Simulation summary

## am-SiO2 with 4.1 F per nm² of surface, etch step (*O)2SiF2 + Cl2(g) → (*O)SiClF2 + *OCl (Cl2 breaking the Si-O back bond), initial first coordination shell of one Si: F at 1.56, 1.58 Å and O at 1.60, 1.61 Å, in-plane cell area 1.45 nm²
ωB97M-V//r²SCAN+rVV10 results
remark: r2SCAN+rVV10 missed its lab check on barriers; a lower path may exist; one patch of a glass that a learned potential made; one site of one small amorphous model; the surface is metastable, as it has a lower form
barrier height measured from the adsorbed state: 3.55 eV
TS energy relative to separated reactants: 3.17 eV
reverse reaction barrier: 1.79 eV
overall barrier (largest rise from any state to a later one): 3.55 eV